First-principles data

Y3O3S in R-3, electrons | HSE06 + SOC | highest power factor over relaxation time (300 K) 7.4 ×10¹⁰ W/(m K² s) | highest power factor over relaxation time (600 K) 18 ×10¹⁰ W/(m K² s) | highest power factor over relaxation time (900 K) 29 ×10¹⁰ W/(m K² s)
tetragonal ordered Cd0.2Zn0.8O in #119, hole carriers | r²SCAN + SOC (remark: The undoped crystal's own electrons and holes change the coefficient by 10 μV/K or more up to 10¹⁸ per cm³ at 600 K and up to 10¹⁹ at 900 K, and the second set's often at heavier doping and lower temperature too. Those values, of which some even have their sign reversed, hang on the gap, and on giving electrons and holes the same relaxation time. r2SCAN usually makes a gap too narrow. HSE06 gives these bands a gap of 1.88 eV) | highest power factor over relaxation time (300 K) 16 ×10¹⁰ W/(m K² s) | highest power factor over relaxation time (600 K) 35 ×10¹⁰ W/(m K² s) | highest power factor over relaxation time (900 K) 55 ×10¹⁰ W/(m K² s)